Calculated properties

When Rb₂LiScCl₆ (Fm3̄m) is calculated with r2SCAN+rVV10, the magnetic moment is 0.00 μB/atom.
We ran r2SCAN on Sc₂In₃Pb₃ (Pmmm) and found that its formation energy is -0.26 eV/atom.
We ran PBE on BaSiF₆ (R3̄m) and found that its calculated band gap is 7.46 eV.
We ran HSE06+D3 on C₄H₂S₄ (P1) and found that its calculated band gap is 1.52 eV.
We ran r2SCAN on Heusler Ni2MnSn (Fm-3m) and found that its density is 8.86 g/cm³, its energy above competing phases is 10 meV/atom, its cohesive energy is 4.19 eV/atom and its states at Fermi level is 0.50 per eV per atom.
When Zr₂Br₃Cl (Pm) is calculated with DD-r2SCANH with spin-orbit coupling, the calculated band gap is 0.52 eV.
When La₃O₂NBr₂ (P3m1) is calculated with r2SCAN+rVV10, the bulk modulus is 46 GPa.
We ran r2SCAN on V2GaB2 (Pmmn) and found that its volume is 10.1 Å³/atom.
We ran PBE on MnNb₃S₆ (P6₃22) and found that its magnetic moment is 0.42 μB/atom.
We ran r2SCAN on Nb₃N₂ (P6₃/mmc) (spin-paired calculation) and found that its formation energy is -1.00 eV/atom.
When gamma-MnO(OH) is calculated with r2SCAN+U+rVV10, the density is 4.34 g/cm³ and the energy above competing phases is -26 meV/atom. Experiment gives it a density of 4.3 g/cm³ (manganite (γ)).
When NH2S2Cl3 (P1) is calculated with r2SCAN+D4, the volume is 21.2 Å³/atom.
We ran r2SCAN on Mg₃Co₅Ni₄B₆ (P2) (remark: the magnetic order is undecided) and found that its largest atomic moment is 0.31 μB, its magnetisation is 0.00 T, its size of the spin polarisation at Fermi level is 0.0 % and its lead of parallel spins over the best other order is 0.0 meV per magnetic atom.
When CsAg₃TiS₄ (P4̄3m) is calculated with r2SCAN+rVV10, the volume is 27.6 Å³/atom.
When LiTmO2 (I41/amd) is calculated with HSE06 (remark: 4f levels left out), the calculated least direct gap is 6.05 eV.
We ran r2SCAN on Ba₃Cr₂O₈ (R3̄m) (remark: the magnetic order is undecided) and found that its largest atomic moment is 0.74 μB and its magnetisation is 0.00 T.